Calculated properties

crystal  symmetry  case  method  remark  result  expt.
Y4FeRuCo2  Pm  -0.75% biaxial strain in the (010) plane  r²SCAN  -  DOS within ~0.2 eV of E_F 0.777 states/eV per atom; degree of spin polarisation around E_F -37.50 %; maximum site-projected spin moment 2.181 μB  -
Mn2AlIn  P4/mmm  -  r²SCAN  -  DOS within ~0.2 eV of E_F 0.591 states/eV per atom; mean Fermi speed 4.768 10⁵ m/s; degree of spin polarisation around E_F -50.27 %; Hill shear modulus 56.41 GPa; E_VRH 137.6 GPa; elastic constant C11 154.7 GPa  -
Co1 Fe1 Ni1 V1  Pmmm, No. 47  using the VRuCoNi cell parameters  r²SCAN  doubtful  DOS within ~0.2 eV of E_F 0.498 states/eV per atom; mean Fermi speed 3.313 10⁵ m/s; degree of spin polarisation around E_F -87.38 %; maximum site-projected spin moment 2.611 μB; μ_orb of the most magnetic element 0.050 μB  -
trigonal BaSi2  P-3m1  -1% uniaxial strain along [1-100]  LAK  -  DOS within ~0.2 eV of E_F 0.250 states/eV per atom; mean Fermi speed 5.727 10⁵ m/s  -
Cu1 Ni2 Pb1  Fm3̄m, No. 225  -  HSE06  -  DOS within ~0.2 eV of E_F 0.390 states/eV per atom; mean Fermi speed 8.662 10⁵ m/s  -
Bi3 Ir1 Mn1  Cmmm, No. 65  -  GGA-PBEsol  -  DOS within ~0.2 eV of E_F 0.482 states/eV per atom; degree of spin polarisation around E_F -5.06 %; maximum site-projected spin moment 3.731 μB  -
Co3 Fe1  Pm3̄m, No. 221  using the TiCo₃ cell parameters  LDA  -  DOS within ~0.2 eV of E_F 1.178 states/eV per atom; mean Fermi speed 2.827 10⁵ m/s; degree of spin polarisation around E_F -59.84 %; maximum site-projected spin moment 2.513 μB  -
AlFe2Si  Fm-3m  -  r²SCAN  -  DOS within ~0.2 eV of E_F 0.796 states/eV per atom; mean Fermi speed 3.287 10⁵ m/s  -
Ru5Pt3  C2/m  -  GGA-PBEsol  -  DOS within ~0.2 eV of E_F 1.140 states/eV per atom  -
Co1 Ga3 Ti4  Pmm2, No. 25  -  GGA-PBEsol  -  DOS within ~0.2 eV of E_F 0.811 states/eV per atom  -
In3 S4  Cmmm, No. 65  using the Sc₃S₄ cell parameters  HSE06  -  DOS within ~0.2 eV of E_F 0.108 states/eV per atom  -
Co1 Fe7  I4/mmm, No. 139  -  vdW-DF2  -  DOS within ~0.2 eV of E_F 0.888 states/eV per atom; degree of spin polarisation around E_F 24.72 %; maximum site-projected spin moment 2.460 μB  -
InAs (indium(III) arsenide)  Fm3̄m, No. 225  using the InSb cell parameters  HSE06  -  DOS within ~0.2 eV of E_F 0.594 states/eV per atom; mean Fermi speed 8.895 10⁵ m/s  -
Al1 Mg6 Zn1  P4/mmm, No. 123  -  LDA  -  DOS within ~0.2 eV of E_F 0.392 states/eV per atom  -
As2 Cu2 Er1  P3̄m1, No. 164  -  HSE06  -  DOS within ~0.2 eV of E_F 0.365 states/eV per atom; degree of spin polarisation around E_F 0.14 %; maximum site-projected spin moment 3.010 μB  -
orthorhombic ruthenium diboride  -  -  vdW-DF-cx  -  DOS within ~0.2 eV of E_F 0.218 states/eV per atom  -
Mg3 Te4 Y1  Cmmm, No. 65  under biaxial strain of +3% in the (001) plane, other dimensions fixed  WC  -  DOS within ~0.2 eV of E_F 0.394 states/eV per atom  -
Co1 Gd1 Ge3  Pmn2₁, No. 31  -  PBEsol+SOC  -  DOS within ~0.2 eV of E_F 0.389 states/eV per atom; maximum site-projected spin moment 6.725 μB; highest atom-resolved orbital moment m_L in absolute value 0.052 μB; relative energy vs. the I4mm polymorph 48.14 meV atom⁻¹  -
Mn1 Pd1  P4/mmm, No. 123  under biaxial strain of +1% in the (001) plane  LDA  not the ground state  DOS within ~0.2 eV of E_F 0.686 states/eV per atom; mean Fermi speed 4.484 10⁵ m/s; degree of spin polarisation around E_F -53.70 %; maximum site-projected spin moment 3.643 μB; strain energy E_s 1.089 meV atom⁻¹; mean biaxial stress (tension positive) 1.163 GPa  unstrained Mn1 Pd1 (CuAuI type, P4/mmm): ordered moment 4.4 μB (for Mn, 298 K, neutron diffraction)
Au1 In1 Sn1  C2/m, No. 12  -  TM  -  DOS within ~0.2 eV of E_F 0.439 states/eV per atom  -
Cr3 Ru1  Pm3̄n, No. 223  using the Cr₃Co cell parameters  PBEsol+SOC  -  DOS within ~0.2 eV of E_F 1.282 states/eV per atom; maximum site-projected spin moment 0.000 μB  -
Cr2 Ta5  R3̄m, No. 166  under biaxial strain of -1.5% in the (0001) plane  GGA-PBEsol  -  DOS within ~0.2 eV of E_F 1.141 states/eV per atom; strain energy E_s 7.141 meV atom⁻¹; mean biaxial stress (tension positive) -4.214 GPa  -
Cu1 Ni4 Pt3  I4/mmm, No. 139  external pressure of 5 GPa  rMS-RPBEl  -  DOS within ~0.2 eV of E_F 1.179 states/eV per atom; degree of spin polarisation around E_F -62.20 %; maximum site-projected spin moment 0.754 μB  -
Co4 Ga5 Rh1  P4/mmm, No. 123  uniaxially strained by +1% along [001], zero transverse strain  GGA-PBEsol  -  DOS within ~0.2 eV of E_F 0.566 states/eV per atom; degree of spin polarisation around E_F 22.47 %; maximum site-projected spin moment 0.199 μB; strain energy E_s 1.112 meV atom⁻¹; longitudinal stress in uniaxial tension (+) or compression (−) 2.639 GPa  -